When 4H-SiC (P63mc) doped with phosphorus to 3.0×10²¹ cm⁻³ (6.25% of the silicon sites) (neutral dopants periodically arranged on quasi-cubic sites (4 C neighbors, symmetry 3m), undoped lattice constants from r2SCAN, SOC omitted) is calculated with r²SCAN (remark: the same calculation in HSE06 missed its lab check; another form is close in energy, and other methods may prefer it), the conductivity effective mass along c (pristine host, rigid-band model, same electron density) is 1.37 m_e and the optical effective mass perpendicular to the c axis (undoped host, rigid bands, same electron concentration) is 0.388 m_e. We ran r²SCAN on Ge-doped InGaZnO$_4$ (R3m, 25% of Ga sites substituted, 3.1×10²¹ cm⁻³) (host crystal with unmixed Ga and Zn layers at its undoped r2SCAN lattice constants, regularly spaced neutral dopants, without spin-orbit effects) (remark: the same calculation in HSE06 missed its lab check) and found that its conductivity effective mass along c (pristine host, rigid-band model, same electron density) is 1.01 m_e and its optical effective mass perpendicular to the c axis (undoped host, rigid bands, same electron concentration) is 0.561 m_e. When the 2H polytype of WS$_2$ (P63/mmc) with arsenic replacing 6.25% of the sulfur (2.3×10²¹ dopant atoms per cm³) (periodically doped bulk layered solid, neutral dopants, cell held at the pristine r2SCAN+rVV10 size and shape, no spin-orbit interaction) is calculated with TASK on r2SCAN+rVV10 geometries (remark: the same calculation in HSE06 missed its lab check), the optical mass for E ∥ c in the rigid-band model of the undoped crystal at matched hole density is 1.17 m_e and the rigid-band in-plane (⊥ c) optical effective mass of the undoped host at the same hole density is 0.724 m_e. When crystalline Si$_3$Ge (P-4m2) with 7.5×10²⁰ cm⁻³ of Sb impurities at 2.08% Si-site occupancy (ordered alloy, periodic array of neutral dopants, site beside 2 Si and 2 Ge, at the undoped r2SCAN lattice, site symmetry mm2, no spin-orbit coupling) is calculated with HSE06 on r2SCAN geometries (remark: this method missed its lab check; another form is close in energy, and other methods may prefer it), the conductivity effective mass along c (pristine host, rigid-band model, same electron density) is 0.414 m_e and the optical effective mass perpendicular to the c axis (undoped host, rigid bands, same electron concentration) is 0.443 m_e. We ran TASK on r2SCAN geometries on N-site-doped GaN (P63mc, [Te]/([Te]+[N]) = 2.78%, N_Te = 1.2×10²¹ cm⁻³) (without spin-orbit coupling, periodic arrangement of neutral dopant atoms, undoped bulk r2SCAN cell dimensions) (remark: the same calculation in HSE06 missed its lab check) and found that its conductivity effective mass along c (pristine host, rigid-band model, same electron density) is 0.409 m_e and its optical effective mass perpendicular to the c axis (undoped host, rigid bands, same electron concentration) is 0.465 m_e. When 2H-phase WS$_2$ (P63/mmc) with 2% V-for-W substitution (dopant concentration 3.7×10²⁰ cm⁻³) (periodically doped bulk layered solid, neutral dopants, cell held at the pristine r2SCAN+rVV10 size and shape, no spin-orbit interaction) is calculated with LAK on r2SCAN+rVV10 geometries (remark: the same calculation in HSE06 missed its lab check), the optical mass for E ∥ c in the rigid-band model of the undoped crystal at matched hole density is 0.753 m_e and the rigid-band in-plane (⊥ c) optical effective mass of the undoped host at the same hole density is 0.665 m_e. When phosphorus-doped SnO$_2$ (space group P42/mnm) with 4.17% of the tin substituted (1.1×10²¹ dopant atoms/cm³) (without spin-orbit coupling, periodic arrangement of neutral dopant atoms, undoped bulk r2SCAN cell dimensions) is calculated with HSE06 on r2SCAN geometries (remark: this method missed its lab check), the conductivity effective mass along c (pristine host, rigid-band model, same electron density) is 0.338 m_e and the optical effective mass perpendicular to the c axis (undoped host, rigid bands, same electron concentration) is 0.416 m_e. When Si3Ge (P-4m2) with In on 0.694% of the Si sites (2.5×10²⁰ cm⁻³) (ordered alloy, periodic array of neutral dopants, site beside 2 Si and 2 Ge, at the undoped r2SCAN lattice, site symmetry mm2, no spin-orbit coupling) is calculated with LAK on r2SCAN geometries (remark: the same calculation in HSE06 missed its lab check; another form is close in energy, and other methods may prefer it), the optical mass for E ∥ c in the rigid-band model of the undoped crystal at matched hole density is 0.330 m_e and the rigid-band in-plane (⊥ c) optical effective mass of the undoped host at the same hole density is 0.332 m_e. We ran LAK on r2SCAN geometries on InGaZnO$_4$ (R3m) with [Zr_In] = 7.7×10²⁰ cm⁻³ (6.25% of all In sites) (host crystal with unmixed Ga and Zn layers at its undoped r2SCAN lattice constants, regularly spaced neutral dopants, without spin-orbit effects) (remark: the same calculation in HSE06 missed its lab check) and found that its conductivity effective mass along c (pristine host, rigid-band model, same electron density) is 0.400 m_e and its optical effective mass perpendicular to the c axis (undoped host, rigid bands, same electron concentration) is 0.391 m_e. We ran LAK on r2SCAN geometries on crystalline Si$_3$Ge (P-4m2) with 2.5×10²⁰ cm⁻³ of As impurities at 2.08% Ge-site occupancy (ordered-alloy model without spin-orbit coupling, periodic arrangement of neutral dopant atoms, undoped bulk r2SCAN cell dimensions) (remark: the same calculation in HSE06 missed its lab check) and found that its conductivity effective mass along c (pristine host, rigid-band model, same electron density) is 0.359 m_e and its optical effective mass perpendicular to the c axis (undoped host, rigid bands, same electron concentration) is 0.515 m_e. We ran r²SCAN on hafnium-doped P6₃mc ZnO with 1.39% substitution on the zinc sublattice (5.9×10²⁰ dopant atoms/cm³) (without spin-orbit coupling, periodic arrangement of neutral dopant atoms, undoped bulk r2SCAN cell dimensions) (remark: the same calculation in HSE06 missed its lab check) and found that its conductivity effective mass along c (pristine host, rigid-band model, same electron density) is 0.457 m_e and its optical effective mass perpendicular to the c axis (undoped host, rigid bands, same electron concentration) is 0.477 m_e. When Zn-site-doped ZnO (P63mc, [Sb]/([Sb]+[Zn]) = 6.25%, N_Sb = 2.6×10²¹ cm⁻³) (periodic array of neutral dopants, at the undoped r2SCAN lattice, site symmetry 1, no spin-orbit coupling) is calculated with LAK on r2SCAN geometries (remark: the same calculation in HSE06 missed its lab check; another form is close in energy, and other methods may prefer it), the conductivity effective mass along c (pristine host, rigid-band model, same electron density) is 0.567 m_e and the optical effective mass perpendicular to the c axis (undoped host, rigid bands, same electron concentration) is 0.586 m_e. We ran TASK on r2SCAN geometries on crystalline Si$_3$Ge (P-4m2) with 2.5×10²⁰ cm⁻³ of In impurities at 2.08% Ge-site occupancy (ordered-alloy model without spin-orbit coupling, periodic arrangement of neutral dopant atoms, undoped bulk r2SCAN cell dimensions) (remark: the same calculation in HSE06 missed its lab check) and found that its optical mass for E ∥ c in the rigid-band model of the undoped crystal at matched hole density is 0.284 m_e and its rigid-band in-plane (⊥ c) optical effective mass of the undoped host at the same hole density is 0.287 m_e. We ran TASK on r2SCAN geometries on crystalline Si$_3$Ge (P-4m2) with 7.5×10²⁰ cm⁻³ of Ga impurities at 2.08% Si-site occupancy (ordered alloy, periodic array of neutral dopants, site beside 2 Si and 2 Ge, at the undoped r2SCAN lattice, site symmetry mm2, no spin-orbit coupling) (remark: the same calculation in HSE06 missed its lab check; another form is close in energy, and other methods may prefer it) and found that its optical mass for E ∥ c in the rigid-band model of the undoped crystal at matched hole density is 0.314 m_e and its rigid-band in-plane (⊥ c) optical effective mass of the undoped host at the same hole density is 0.315 m_e. We ran r²SCAN on N-doped 4H-SiC (P6₃mc, 1.56% of C sites substituted, 7.6×10²⁰ cm⁻³) (neutral dopants periodically arranged on quasi-cubic sites (4 Si neighbors, symmetry 3m), undoped lattice constants from r2SCAN, SOC omitted) (remark: the same calculation in HSE06 missed its lab check; another form is close in energy, and other methods may prefer it) and found that its conductivity effective mass along c (pristine host, rigid-band model, same electron density) is 0.556 m_e and its optical effective mass perpendicular to the c axis (undoped host, rigid bands, same electron concentration) is 0.375 m_e. When ZnO (P63mc) with Ge on 2.08% of the Zn sites (8.8×10²⁰ cm⁻³) (periodic array of neutral dopants, at the undoped r2SCAN lattice, no spin-orbit coupling) is calculated with TASK on r2SCAN geometries (remark: the same calculation in HSE06 missed its lab check), the conductivity effective mass along c (pristine host, rigid-band model, same electron density) is 0.491 m_e and the optical effective mass perpendicular to the c axis (undoped host, rigid bands, same electron concentration) is 0.513 m_e.